DFT (PBEsol) predicts that ordered Cd$_{0.4}$Zn$_{0.6}$O [No. 160] (using the Mg$_{2}$Zn$_{3}$O$_{5}$ cell parameters) has an average nearest-neighbor distance ⟨d$_{NN}$⟩ of 1.948 Å and a ⟨d⟩ from the Cd site to its 4 NNs of 2.085 Å. DFT (PBE) gives AuAg$_{8}$In$_{2}$Sb [No. 38] (+1.6% biaxial strain in (001), no Poisson relaxation) an average nearest-neighbor distance ⟨d$_{NN}$⟩ of 2.930 Å, a shortest Sb–neighbor distance in the first coordination shell of 2.927 Å and a largest Sb–ligand distance in the first coordination shell of 3.312 Å. DFT (PBEsol) gives Ti$_{2}$NbMo$_{3}$ [No. 65] (+2.4% biaxial strain in (001), no Poisson relaxation) an average nearest-neighbor distance ⟨d$_{NN}$⟩ of 2.693 Å, a shortest Ti–neighbor distance in the first coordination shell of 2.666 Å and a largest Ti–ligand distance in the first coordination shell of 3.244 Å. DFT (PBEsol) gives SnGeSi4O12 [C2] (-2.4% biaxial strain in the (001) plane, other dimensions held) an average nearest-neighbor distance ⟨d$_{NN}$⟩ of 1.650 Å, a shortest Ge–neighbor distance in the first coordination shell of 1.739 Å and a largest Ge–ligand distance in the first coordination shell of 1.741 Å. PBE+D3(BJ) predicts that SbVSe$_{4}$ [No. 194] (-3.6% biaxial strain in (0001), no Poisson relaxation) has an average nearest-neighbor distance ⟨d$_{NN}$⟩ of 2.627 Å, a shortest V–neighbor distance in the first coordination shell of 2.489 Å and a largest V–ligand distance in the first coordination shell of 2.489 Å. DFT (PBEsol) predicts that Cu2Ga3Al3 [P-4m2] (on the lattice of Ag2Ga3Al3) has an average nearest-neighbor distance ⟨d$_{NN}$⟩ of 2.832 Å and a ⟨d⟩ from the Cu site to its 12 NNs of 2.879 Å. DFT (PBE) predicts that LiAg$_{2}$ [No. 227] (+2% biaxial strain in (001), no Poisson relaxation) has an average nearest-neighbor distance ⟨d$_{NN}$⟩ of 2.941 Å, a shortest Li–neighbor distance in the first coordination shell of 3.248 Å and a largest Li–ligand distance in the first coordination shell of 3.425 Å. DFT (PBEsol) predicts that Li$_{2}$TaAsO$_{6}$ [No. 148] (using the Li$_{2}$TaNbO$_{6}$ cell parameters) has an average nearest-neighbor distance ⟨d$_{NN}$⟩ of 1.940 Å and a ⟨d⟩ from the As site to its 6 NNs of 1.880 Å. DFT (PBE) predicts that Ge3SSeTe [Cm] (+6.75% shear strain between [010] and [001]) has an average nearest-neighbor distance ⟨d$_{NN}$⟩ of 2.597 Å, a shortest S–neighbor distance in the first coordination shell of 2.506 Å and a largest S–ligand distance in the first coordination shell of 2.640 Å. DFT (r2SCAN) gives PdNi$_{3}$GeSi$_{3}$ [No. 6] (+2% biaxial strain in (100), no Poisson relaxation) an average nearest-neighbor distance ⟨d$_{NN}$⟩ of 2.329 Å, a shortest Ge–neighbor distance in the first coordination shell of 2.432 Å and a largest Ge–ligand distance in the first coordination shell of 2.751 Å. DFT (PBEsol) predicts that WMo2N3 [P-3m1] (+1.6% biaxial strain in the (0001) plane, other dimensions held) has an average nearest-neighbor distance ⟨d$_{NN}$⟩ of 2.178 Å, a shortest Mo–neighbor distance in the first coordination shell of 2.172 Å and a largest Mo–ligand distance in the first coordination shell of 2.203 Å. DFT (PBEsol) predicts that Ga4PN3 [P-43m] (on the lattice of Al4PN3) has an average nearest-neighbor distance ⟨d$_{NN}$⟩ of 1.994 Å and a ⟨d⟩ from the Ga site to its 4 NNs of 2.021 Å. DFT (r2SCAN) gives ordered Mg$_{0.2}$Zn$_{0.8}$O [No. 12] (+2.25% [001] uniaxial strain, lateral dimensions fixed) an average nearest-neighbor distance ⟨d$_{NN}$⟩ of 2.131 Å, a shortest O–neighbor distance in the first coordination shell of 2.122 Å and a largest O–ligand distance in the first coordination shell of 2.162 Å. DFT (PBE) gives Ti$_{5}$C$_{2}$N$_{3}$ [No. 139] (+3% [001] uniaxial strain, lateral dimensions fixed) an average nearest-neighbor distance ⟨d$_{NN}$⟩ of 2.140 Å, a shortest C–neighbor distance in the first coordination shell of 2.140 Å and a largest C–ligand distance in the first coordination shell of 2.212 Å. DFT-LDA gives rocksalt VO (using the VN cell parameters) an average nearest-neighbor distance ⟨d$_{NN}$⟩ of 2.024 Å and a ⟨d⟩ from the O site to its 6 NNs of 2.024 Å. DFT (PBEsol) predicts that Cs2NaAlCl6 [Fm-3m] (-3% biaxial strain in (001), no Poisson relaxation) has an average nearest-neighbor distance ⟨d$_{NN}$⟩ of 2.586 Å, a shortest Cl–neighbor distance in the first coordination shell of 2.304 Å and a largest Cl–ligand distance in the first coordination shell of 2.339 Å.